Simulation summary

| formula | case | method | remark | result |
|---|---|---|---|---|
| C2H4 adsorbate on the clean (110) surface of molybdenum | associative (non-dissociative) adsorption at 0.89 nm⁻² | r²SCAN+rVV10 | at best metastable, as a reacted form is lower in r2SCAN+rVV10 | shortest bond from adsorbate C to surface Mo 2.18 Å; shortest bond from adsorbate H to surface Mo 2.04 Å; largest change in C-C bond length on adsorption 0.178 Å; largest change in C-H bond length on adsorption 0.060 Å |
| C6H6 adsorbed on Mo/N-terminated β-Mo2N(001) | - | rev-vdW-DF2 | - | shortest bond from adsorbate C to surface Mo 2.24 Å; longest C-C bond length within the adsorbate 1.48 Å |